HfZrMoZn [P4mm]
functional: GGA-PBEsol
formation energy from the elements: -0.19 eV per atom

Cs2AgCoI6 [P-3m1]
functional: r²SCAN
formation energy from the elements: -0.96 eV per atom

Ca4ZnAl [P4/mmm]
functional: GGA-PBEsol
formation energy from the elements: -0.15 eV per atom

CaIrO3 [Cmcm]
functional: MACE-MPA-0 (machine-learned potential)
formation energy from the elements: -1.84 eV per atom

Cd4ZnS3Se2 [Cm]
functional: vdW-DF3-opt1
remark: doubtful: it includes the strain energy of another functional's geometry
formation energy from the elements: -0.66 eV per atom

NiF3 [R-3]
functional: HSE
remark: doubtful: it includes the strain energy of another functional's geometry
formation energy from the elements: -1.86 eV per atom

Ru5NiPt2 [C2/m]
functional: MACE-MPA-0 (machine-learned potential)
formation energy from the elements: 0.11 eV per atom

TiZn [P4/mmm]
functional: DFT-LDA
remark: doubtful: it includes the strain energy of another functional's geometry
formation energy from the elements: -0.22 eV per atom

Ca2MgNi2 [Immm]
functional: r2SCAN+rVV10
formation energy from the elements: -0.07 eV per atom

TiAl7O12 [P1]
functional: SevenNet-0 (machine-learned potential)
formation energy from the elements: -2.92 eV per atom

Mo3GeSi5 [Imm2]
functional: DFT-LDA
remark: doubtful: it includes the strain energy of another functional's geometry
formation energy from the elements: -0.46 eV per atom

Bi3AsSe2 [C2/c]
functional: HSE
remark: doubtful: it includes the strain energy of another functional's geometry
formation energy from the elements: -0.07 eV per atom